DFT results

electron-induced breakup of a free CF3CH2CHF2 molecule into structurally rearranged CHF2CHCF3⁺, a neutral hydrogen atom and 2 outgoing electrons, parent molecule: 1,1,1,3,3-pentafluoropropane by CCSD(T)//ωB97X-D3(BJ) => thermochemical threshold energy at 0 K 13.59 eV
formation of the NH2⁺/MoF4⁻ ion pair in electron collisions with free MoF4(NH2) molecules by CCSD(T)//ωB97X-D3(BJ) (remark: not checked against measurements; some of this molecule's thresholds have a large triples correction) => thermochemical threshold energy at 0 K 11.66 eV
gas-phase negative ion formation via e⁻ + SiClBrI2 → SiClI2⁻ + Br by CCSD(T)//ωB97X-D3(BJ) (remark: not checked against measurements) => thermochemical threshold energy at 0 K 0.48 eV
the gas-phase dissociative electron attachment e⁻ + GeMe3(NEt2) → GeMe2(NEt2) + CH3⁻ by r2SCAN-D4//ωB97X-D3(BJ) (remark: not checked against measurements) => thermochemical threshold energy at 0 K 3.08 eV
ionizing electron–GeF3(NH2) collision producing GeF3 + NH2⁺ + 2e in the gas phase by B2GP-PLYP-D3(BJ)//ωB97X-D3(BJ) (remark: not checked against measurements) => thermochemical threshold energy at 0 K 14.95 eV
gas-phase dissociative ionization e⁻ + NEtMe2 → (CH3)2NCHCH3⁺ + H + 2 e⁻, parent molecule: ethyldimethylamine by ωB97M-V//ωB97X-D3(BJ) => thermochemical threshold energy at 0 K 8.94 eV
gas-phase dissociative electron attachment e⁻ + MgH(tBu) → MgH⁻ + tBu by PBE0-D3(BJ)//ωB97X-D3(BJ) (remark: not checked against measurements) => thermochemical threshold energy at 0 K 1.03 eV
gas-phase ion-pair formation e⁻ + MoCl4(OEt) → MoCl3(OEt)⁺ + Cl⁻ + e⁻ by PBE0-D3(BJ)//ωB97X-D3(BJ) (remark: not checked against measurements) => thermochemical threshold energy at 0 K 6.80 eV
gas-phase DEA channel BCl2(NH3) + e⁻ → BCl2⁻ + NH3 by CCSD(T)//ωB97X-D3(BJ) (remark: not checked against measurements) => thermochemical threshold energy at 0 K -0.36 eV
gas-phase dissociative electron attachment e⁻ + RuCp → Ru + Cp⁻ by B2GP-PLYP-D3(BJ)//ωB97X-D3(BJ) (remark: not checked against measurements; an atom's spin-orbit lowering may be too small) => thermochemical threshold energy at 0 K 1.59 eV
gas-phase negative ion formation via e⁻ + CoO(OH) → Co(OH)⁻ + O by ωB97M-V//ωB97X-D3(BJ) (remark: not checked against measurements; unsure, as CCSD(T) disagrees) => thermochemical threshold energy at 0 K 3.03 eV
gas-phase negative ion formation via e⁻ + CBr3I → CBr3⁻ + I by r2SCAN-D4//ωB97X-D3(BJ) (remark: not checked against measurements) => thermochemical threshold energy at 0 K -0.83 eV